Crystal  Space group  Functional  Remark  Energy relative to the P-43m structure [meV/atom]
BeZn3S4  I-42m  HSE06 hybrid DFT  doubtful: it includes the strain energy of another functional's geometry  -9.10